At the r²SCAN level, TaC [P63/mmc] shows a minimum directional plasma frequency of 3.20 eV, a maximum plasma frequency over all directions of 4.24 eV, an intraband plasma frequency for a-axis polarisation of 4.24 eV, a b-axis plasma energy ħω_p of 4.24 eV, a Drude plasma frequency for E ∥ c of 3.20 eV and an rms Fermi velocity of 5.86 10⁵ m/s.

At the r²SCAN level, NdB2C [Pmma] shows a phonon-limited resistivity at 300 K along the most conductive direction (r2SCAN) of 15.96 micro-ohm cm.

At the r²SCAN level, tetragonal yttrium indium hydride Y2InH [P4/nmm] shows a calculated band-gap energy of 0.00 eV.

According to the Boltzmann equation for a metal (on r²SCAN's electron-phonon coupling, with PBEsol's spin-orbit correction), tetragonal intermetallic ScZr4Os5 [P4/m] has an electronic mean free path ℓ at T = 300 K from r²SCAN, with any spin–orbit coupling correction included of 57.3 nm, a phonon-limited electrical resistivity at 300 K (r2SCAN, including any spin-orbit correction) of 3.62 micro-ohm cm, a r2SCAN resistivity of a square wire of width 8 nm at 300 K, including any spin-orbit correction of 23.7 micro-ohm cm, a Drude transport lifetime τtr at T = 300 K of 61.1 fs, a ratio of worst-direction to best-direction resistivity in r2SCAN, after any SOC correction of 1.11 and a r2SCAN electron-phonon resistivity at 300 K in the lowest-resistivity direction, including any SOC correction of 3.38 micro-ohm cm.

At the r²SCAN+rVV10 level, tetragonal magnesium beryllium selenide Mg3BeSe4 [I-42m] (temperature: 300) shows a lattice thermal conductivity along the most conductive direction at 300 K (BTE, r2SCAN) of 18.55 W/m-K, a κL (avg., isotopically pure, 300 K, r2SCAN-BTE) of 19.43 W/m-K, a proportion of heat-carrying phonon scattering due to four-phonon interactions in an r2SCAN BTE calculation at 300 K of 12.1 %, a κ-weighted median phonon MFP (r2SCAN, BTE, 300 K) of 144.7 nm, a κL along a at 300 K (BTE, r2SCAN) of 18.55 W/m-K and a lattice thermal cond. κ_latt ∥ b (T = 300 K, r2SCAN, Boltzmann eq.) of 18.55 W/m-K.

According to r²SCAN+rVV10, orthorhombic intermetallic Cs2AlBi2 (210) [Pnma] has an ionization potential (IP) of 3.26 eV.

At the r²SCAN level, orthorhombic AlSiCN [Pmc2_1] shows a magnetic moment of 0.00 μB/atom.

According to AMSET without the carriers' screening of phonons (r²SCAN's bands fitted to HSE06's, with spin-orbit coupling), tetragonal thallium copper oxide TlCuO [I-4m2] (temperature: 600, bands: hse06, carriers: electrons, doping: 19) has an electron mobility at 600 K (AMSET) of 12 cm² V⁻¹ s⁻¹, a μe (AMSET, 600 K, second-best axis) of 12 cm² V⁻¹ s⁻¹, a fraction of electron scattering due to polar phonons in the pure crystal at 600 K of 99 %, an electron POP scattering rate at 600 K (undoped crystal) of 218.9 per ps, an AMSET-calculated mobility at 600 K for an electron concentration of 10¹⁹ cm⁻³ of 11 cm² V⁻¹ s⁻¹ and an electrical conductivity at an electron concentration of 10¹⁹ cm⁻³ and 600 K (AMSET) of 18 S/cm.

According to r²SCAN, tetragonal intermetallic TaW (102) [P4/nmm] has a work function Φ of 4.84 eV.

According to r²SCAN, HfO2 [C2/m] has a formation energy from the elements of -3.72 eV/atom. As measured, HfO2 (phase not stated) has a formation enthalpy of -1110 kJ/mol.

At the r²SCAN+U level, monoclinic calcium gallium fluoride CaGaF5 [C2/c] (spin-paired calculation) shows a crystallographic density Dx of 3.48 g cm⁻³.

According to r²SCAN, Zr3Nb3O [Fd-3m] has a bulk modulus K of 146 GPa.

At the G0W0 from r²SCAN, with spin-orbit coupling where it matters, at 300 K level, hexagonal SiC [P6_3] (start: r²SCAN, carriers: holes) shows a DOS mass of holes mdh from G0W0 quasiparticle bands of 0.80 m0.

According to HSE06+D3, orthorhombic ordered KTe0.5Se0.5 [Pnma] has a magnetic moment of 0.00 μB/atom.

At the r²SCAN level, orthorhombic intermetallic Mn2Fe3Ni3 [Pmm2] shows a crystallographic density Dx of 7.82 g cm⁻³, a decomposition energy (negative if stable) of 51 meV atom⁻¹, a cohesive energy of 4.43 eV/atom and a N(EF) of 0.60 per eV per atom.

At the r²SCAN+rVV10 level, orthorhombic CsXeF5 [Pnma] shows a cell volume per atom of 18.3 Å3/atom.

At the r²SCANh level, Zn2TeS [Pna21] shows a calculated band-gap energy of 2.80 eV. In the lab, ZnS0.5Te0.5 (alloy) shows a band gap of 2.36 eV.

According to r²SCAN, tetragonal MgGa2GeSb4 [I-4] has a magnetic moment of 0.00 μB/atom.

At the Boltzmann equation in r²SCAN+U level, triclinic LaNiO2(O2) [P-1] (remark: without scattering by spins) shows a lattice thermal conductivity anisotropy κ_max/κ_min at 300 K (r2SCAN+U, BTE) of 2.01, a κ_lat along the lowest-conductivity axis (T = 300 K, BTE, r²SCAN+U) of 5.09 W/m-K, a κl,avg (300 K, phonon BTE, r2SCAN+U) of 7.20 W/m-K and an average κ_lat (r2SCAN+U, 300 K, grain size 50 nm) of 4.5 W/m-K.

According to r²SCAN, Pt2Ga2O7 [P2/m] has a G of 76 GPa and a tensile modulus of 202 GPa.

According to r²SCAN+U, monoclinic thallium titanium tin oxide Tl4TiSnO6 [P2_1/m] has a calculated smallest valence-to-conduction band separation at the same k-point of 1.15 eV and a calculated band-gap energy (incl. SOC) of 0.94 eV.

According to SCAN, rhombohedral lithium technetium oxide LiTcO2 [R-3m] has a magnetic moment of 0.00 μB/atom.

According to r²SCAN, monoclinic ordered MnGe0.25Si0.75 [Pm] has a cell volume per atom of 13.7 Å3/atom.

At the rev-vdW-DF2 level, Lu2TiS5 [C2/m] shows a crystallographic density Dx of 5.08 g cm⁻³.

According to r²SCAN, cubic Nb4O3N [Pm-3m] has a reflectivity difference ΔR between polarisations at λ = 633 nm of 0 points, a ⟨ε2^inter⟩ (λ = 800–2500 nm) of 88.8, a volume-normalized absorption cross-section of a small spherical particle in water, averaged over λ = 700–1350 nm of 1.6 μm² per μm³ and a volume-normalized absorption cross-section of a small spherical particle in water, averaged over λ = 400–700 nm of 10.8 μm² per μm³.

According to r²SCAN, rhombohedral intermetallic Ga3Al4 [R-3m] (spin-orbit: if heavy) has an Allen-Dynes logarithmic average frequency ωln (r2SCAN, any SOC correction included) of 15.3 meV, a clean-limit London penetration depth (r2SCAN, with any spin-orbit correction) of 26 nm, an intrinsic coherence length ξ0 (r²SCAN, SOC-corrected where applicable) of 311 nm, a superconducting gap variation across the Fermi surface (r2SCAN, SOC-corrected where applicable) of 41 % and a λep⟨(ħω)²⟩ in r²SCAN, including any correction for spin–orbit coupling of 285 meV².

According to r²SCAN+rVV10, at 0 K, by one route, orthorhombic rubidium lithium iodide RbLi2I3 [Pmn2_1] has a spontaneous electric polarisation (Ps) of 14.3 μC/cm².

According to r²SCAN, Zn4Sn3O10 [Pmn21] (temperature: 300) has a proportion of heat-carrying phonon scattering due to four-phonon interactions in an r2SCAN BTE calculation at 300 K of 6.9 % and a κ-weighted median phonon MFP (r2SCAN, BTE, 300 K) of 72.7 nm.

According to r²SCAN, the (101) surface of SiB3 [Imma] has an E_surf of 2.21 J m⁻².

According to r²SCAN, monoclinic RbNaMgBr2Cl2 [P2_1/c] has a calculated smallest valence-to-conduction band separation at the same k-point of 4.59 eV.

At the r²SCAN, for the best-conducting or the mean polarisation level, MgPtSn [P63mc] (remark: above a zero of ε1 at 3.16 eV that is too damped to count) shows a ħω_p of the lowest plasmon (most conductive polarisation or polarisation average) of 14.54 eV.

At the r²SCAN level, tetragonal Tl2Sr2Pb2Mg3Ge4Se16 [I-42d] (temperature: 300) shows a lattice contribution to the c-axis thermal conductivity at 300 K from Boltzmann transport theory at the r2SCAN level of 0.33 W/m-K.